Calculated properties

Formula  Symmetry  Method  Result
Ag2Ni3Ba  P6/mmm  r²SCAN  interband ε2 (3 eV) 11; interband ε2 (5 eV) 3.8
Pd5InGe  P4/mmm  r²SCAN  interband ε2 (3 eV) 9.0; interband ε2 (5 eV) 5.0
ScPd7  Fm-3m  r²SCAN  interband ε2 (3 eV) 10; interband ε2 (5 eV) 8.4
IrRuZrY  F-43m  r²SCAN  interband ε2 (3 eV) 12; interband ε2 (5 eV) 12
ZnAu4Pd3  C2/m  r²SCAN  interband ε2 (3 eV) 8.9; interband ε2 (5 eV) 5.3
SrCu6Al  Immm  r²SCAN  interband ε2 (0.5 eV) 90; interband ε2 (0.75 eV) 39; interband ε2 (1 eV) 20; interband ε2 (1.25 eV) 19; interband ε2 (1.5 eV) 18; interband ε2 (2 eV) 8.8
Zn5Au4Pt  P4/mmm  r²SCAN  interband ε2 (3 eV) 10; interband ε2 (5 eV) 4.4
VTi  P4/nmm  r²SCAN  interband ε2 (0.5 eV) 71; interband ε2 (0.75 eV) 44; interband ε2 (1 eV) 31; interband ε2 (1.25 eV) 23; interband ε2 (1.5 eV) 19; interband ε2 (2 eV) 18
AlGaCaSr  Amm2  r²SCAN  interband ε2 (0.5 eV) 26; interband ε2 (0.75 eV) 18; interband ε2 (1 eV) 19; interband ε2 (1.25 eV) 21; interband ε2 (1.5 eV) 17; interband ε2 (2 eV) 11
InCuNiTi  F-43m  r²SCAN  interband ε2 (3 eV) 18; interband ε2 (5 eV) 10
Mo6Ta2Ti  P-31m  r²SCAN  interband ε2 (3 eV) 23; interband ε2 (5 eV) 18
SrRh  Cmcm  r²SCAN  interband ε2 (0.5 eV) 14; interband ε2 (0.75 eV) 11; interband ε2 (1 eV) 13; interband ε2 (1.25 eV) 13; interband ε2 (1.5 eV) 13; interband ε2 (2 eV) 20
Eu4Sb2O  I4/mmm  r2SCAN+rVV10  interband ε2 (3 eV) 9.0; interband ε2 (5 eV) 7.1
Zn3PdSr2Ge4  P-4m2  r²SCAN  interband ε2 (3 eV) 13; interband ε2 (5 eV) 7.5
Ce2Si7  Cmmm  r²SCAN  interband ε2 (3 eV) 27; interband ε2 (5 eV) 10
Ga3ZnBa2  Cm  r²SCAN  interband ε2 (0.5 eV) 24; interband ε2 (0.75 eV) 15; interband ε2 (1 eV) 16; interband ε2 (1.25 eV) 18; interband ε2 (1.5 eV) 24; interband ε2 (2 eV) 24
Nb2IrB2  Immm  r²SCAN  interband ε2 (0.5 eV) 71; interband ε2 (0.75 eV) 52; interband ε2 (1 eV) 45; interband ε2 (1.25 eV) 38; interband ε2 (1.5 eV) 29; interband ε2 (2 eV) 24
Ti4Nb4Rh  I4/mmm  r²SCAN  interband ε2 (0.5 eV) 123; interband ε2 (0.75 eV) 82; interband ε2 (1 eV) 51; interband ε2 (1.25 eV) 41; interband ε2 (1.5 eV) 39; interband ε2 (2 eV) 26
Zn6RhNiSr2  Fm-3m  r²SCAN  interband ε2 (3 eV) 13; interband ε2 (5 eV) 6.3
Ni4BaSi12  Im-3  r²SCAN  interband ε2 (0.5 eV) 101; interband ε2 (0.75 eV) 81; interband ε2 (1 eV) 60; interband ε2 (1.25 eV) 40; interband ε2 (1.5 eV) 26; interband ε2 (2 eV) 25
SnCa5  Cmmm  r²SCAN  interband ε2 (3 eV) 6.7; interband ε2 (5 eV) 3.5
Sr2Pt3InAl4  P-4m2  r²SCAN  interband ε2 (3 eV) 5.8; interband ε2 (5 eV) 6.3
Zr3YN4  Pm-3m  r²SCAN  interband ε2 (0.5 eV) 3.5; interband ε2 (0.75 eV) 12; interband ε2 (1 eV) 2.6; interband ε2 (1.25 eV) 1.2; interband ε2 (1.5 eV) 0.63; interband ε2 (2 eV) 0.28
TaZr2C3  Pnma  r²SCAN  interband ε2 (3 eV) 12; interband ε2 (5 eV) 12